Calculated properties

The H–O complex (H(i)–O(i)) in beta-Si3N4 (charge +1, C1 symmetry, local vibrational mode: the 2nd highest of 2, a bend or wag of H across its bond to O) was studied in RPBE at r2SCAN's lattice, where its harmonic wavenumber ν̃ equals 1325 1/cm.
Sb on Si's site next to interstitial C in diamond cubic Si in Fd-3m (charge 0, Cs symmetry, local vibrational mode: the 3rd highest of 3, mostly of atoms other than the defect's C) was studied in RPBE at r2SCAN's lattice, where its harmonic wavenumber for a supercell of 64 lattice sites with single-k-point sampling equals 530 1/cm.
Within HSE06 at r2SCAN's lattice, Ba on Hf's site next to C on O's site in monoclinic HfO2 in P21/c (charge +2, at a 3-fold site of O, C1 symmetry, local vibrational mode: the highest of 3, mainly a stretch of O-C) (remark: its lab check passed, but had no case like this; the structure may be metastable in r2SCAN) is found to have a harmonic wavenumber ν̃ of 1394 1/cm.
Within rev-vdW-DF2, the band of the bend of OH bonded to Si (mixed with the motion of the slab's own bonds; Si-O stretch of OH bonded to Si; the 2nd highest in wavenumber of 3 such; one mode per cell) at the reacting site before the step O-H* + Si(nPr)(OMe)3 → O-Si(nPr)(OMe)2* + MeOH on amorphous SiO2 with 4.1 OH per nm² (1.5 nm² cell) (remark: such values missed their lab check in r2SCAN+rVV10; one small patch, and a learned potential made the glass; less sure, as it couples to atoms that were held) is found to have a band position (harmonic approximation) of 851 1/cm.
The band of the scissor of NH2 bonded to Al (6 modes per cell) on saturated AlN(10-10) with one Al–NH2 bond per topmost Al and one N–H bond per topmost N (0.9 nm² cell) was studied in GGA-PBEsol, where its harmonic vibrational frequency (intensity-weighted average) equals 1489 1/cm.
Within GGA-PBEsol, the band of the Al-O stretch of OH bonded to two Al (one mode per cell) at the reacting site after the step O-H* + MoF6 → O-MoF5* + HF on hydroxylated α-Al2O3(0001), with 15.3 bridging OH per nm² (1.4 nm² cell) (remark: such values missed their lab check in r2SCAN+rVV10; the product may have lower forms; less sure, as it couples to atoms that were held) is found to have a band position (harmonic approximation) of 685 1/cm.
The band of the bend of SiH bonded to two C and Si (the lower in wavenumber of 2 such; one mode per cell) at the reacting site before the step C2H2(g) → C2H2* (at the two atoms of one dimer (bare Si and bare Si)) on otherwise H-covered 3C-SiC(001)-2×1 (1.5 nm² cell) was studied in rev-vdW-DF2 (remark: less sure, as it couples to atoms that were held), where its band position (harmonic approximation) equals 616 1/cm.
C incorporated on the O sublattice (C(O)) in beta-Ga2O3 in C2/m, no. 12 (charge +4, at a 4-fold site of Ga and a 3-fold site of O, C1 symmetry, local vibrational mode: the 2nd highest of 3 found about its light atoms) was studied in RPBE at r2SCAN's lattice (remark: its lab check passed, but had no case like this; further local modes may be missing), where its harmonic wavenumber for a supercell of 80 lattice sites with single-k-point sampling equals 1329 1/cm.
The band of the umbrella of GeH3 bonded to Ge (one mode per cell) at the reacting site after the step GeH4(g) → GeH3* + H* (at two bonded surface atoms (bare Ge and bare Ge)) on otherwise H-covered Ge(110) (1.4 nm² cell) was studied in GGA-PBEsol (remark: the product may have lower forms), where its band position (harmonic approximation) equals 726 1/cm.